Computed values

PBEsol ΔSCF on r2SCAN+rVV10 geometries run on clean (111) surface of copper, C atom (in C2H5; bonded to 3 H and C; one of 2 alike) of the adsorbed product of the step ZnEt* → Zn* + Et* (earlier: ZnEt2 dissociates at its bond to Et), coverage 1.14 per nm² (remark: not checked against measurements; the product may have lower forms) finished: C 1s CLS (reference: C bonded to 3 H and C in gas-phase Et2Zn, work function φ of the adsorbate-free surface added) = -1.12 eV
r2SCAN+rVV10 run on a (111) superlattice of rock-salt SrO and BaO, 3 and 1 cation planes in turn, stress-free, space group R-3m, pseudocubic axes a ≤ b ≤ c (remark: not checked against measurements) finished: a-axis length = 5.236 Å, lattice constant b = 5.236 Å, c lattice parameter = 5.236 Å, V/f.u. = 35.89 Å³, largest deviation of α, β or γ from 90° = 0.2 degrees
r²SCAN run on amorphous In-Ga oxide (In:Ga = 1:5), In atom (bonded to 5 O; 2.65 Å from the defect) at an O vacancy (charge 0; the missing O was bonded to 1 In and 2 Ga; nearest metals Ga at 1.3 Å, Ga at 1.4 Å, In at 2.6 Å, Ga at 3.3 Å and In at 3.7 Å) (remark: such values missed their lab check, which had only other elements; a learned potential made the glass) finished: ¹¹⁵In nuclear quadrupole coupling constant (C_Q) = 228 MHz, quadrupolar asymmetry = 0.81
r²SCAN run on interstitially incorporated N2 molecule in amorphous gallium-zinc oxide (Ga:Zn molar ratio of 1:5), mean over sites beside voids (remark: a learned potential made the glass; not checked against measurements; a lower hop is often missed; one hop doesn't show how mobile it is) finished: lowest barrier for an elementary N2 migration step at charge 0 = 1.48 eV
r²SCAN run on α-tin monoxide in No. 129, H_i-Y_Sn, charge 0 (remark: such values missed their lab check, which had only other elements) finished: initial-state contribution to the Sn 3d XPS binding-energy shift from the pristine crystal, averaged over 4 atoms 3.1 Å from the defect centre = 0.05 eV, initial-state Sn 3d core-level shift ΔEB with respect to the perfect crystal for the atom at 4.1 Å from the defect centre = 0.02 eV, initial-state Sn 3d core-level shift ΔEB with respect to the perfect crystal for the atom at 4.2 Å from the defect centre = 0.04 eV
PBEsol run on clean (0001) surface of ruthenium, band of the antisymmetric Ru-O stretch of O bonded to three Ru (3 modes per cell) at the reacting site after the step RuO4 → RuO3* + O*, 1.0 nm² cell (remark: not checked against measurements; the product may have lower forms) finished: IIR per cell (E ⊥ surface) = 0.4 km/mol
r2SCAN molecular dynamics run on boron nitride (BN) in No. 216, struck N lattice atom, bonded to 4 B, 184-atom cell at 0 K, kicked about 3° off [111], 68° from pointing at a bonded neighbour, on a line that passes 0.2 Å from the B atom 4.7 Å ahead, one trajectory after a recoil of 32.6 eV finished: kinetic energy of the primary knock-on atom at 2.66 fs = 28.52 eV, kinetic energy of the primary knock-on atom at 3.74 fs = 25.40 eV, kinetic energy of the primary knock-on atom at 5.44 fs = 19.42 eV, kinetic energy of the primary knock-on atom at 8.01 fs = 9.95 eV, kinetic energy of the primary knock-on atom at 12.44 fs = 2.86 eV, kinetic energy of the primary knock-on atom at 18.43 fs = 3.77 eV
r2SCAN on HSE06 geometries run on hafnium silicate (HfSiO4) in No. 141, V_Si center, charge +2, spin 2, about Cs symmetry, nucleus: O with 1 O at 1.32 Å and 2 Hf at 2.27 to 2.81 Å, 5.44 Å from the atom with the most spin (remark: a lower, rearranged state exists; the state is in doubt) finished: CQ(¹⁷O) = -13.4 MHz, Voronoi spin population of the atom = 0.491 electrons
DD-PBE0 on r2SCAN geometries run on an extra Zn atom in amorphous GeO2, charge +2, mean over cells (remark: not checked against measurements; a learned potential made the glass) finished: energy barrier to migrate 10 Å from the most stable site = 1.54 eV
HISS run on O_i near the a-HfO2/a-InGa3Zn2O8 interface, 3.4 Å into the amorphous HfO2 from interface 2, bonded to 2 Hf + 1 O at charge +2, bonded to 3 Hf at charge -2, Fermi level at the VBM of amorphous InGa3Zn2O8, against O2 molecules (remark: one site in one model; includes a wider rearrangement of the stack; not converged with the cell's size; not checked against measurements) finished: ΔEf, charge state +1 = -1.29 eV
rev-vdW-DF2 run on the reaction cyclo[CH(SiI2)CHCHCHCH]* → cyclo[CH(SiI)CHCHCHCH]* + I* on Si-terminated HfSi(210) (axes b < c < a) finished: r(I···Si) of the scissile bond in the transition structure = 3.18 Å, magnitude of the TS imaginary frequency with the slab atoms held fixed = 57 cm^-1, net Bader charge of the adsorbate at the transition state = -0.92 e, change in forward activation energy on including zero-point energy = 0.00 eV
r2SCAN with a full core hole run on amorphous mixed oxide of indium, gallium and zinc in the atomic proportions 2:1:1, O atom (neighbours Ga at 1.83 Å (which has 4 O), Zn at 1.93 Å (5 O), In at 2.25 Å (6 O)), defect-free, quenched sample 8, 1 eV broadening, energy scale calibrated to ZnO's measured peak (remark: not checked against measurements; a learned potential made the glass) finished: oxygen K-edge photoabsorption cross section at peak 1 of 2 = 1.13 Mb, O K-edge absorption cross section at the 2nd of 2 peaks = 0.48 Mb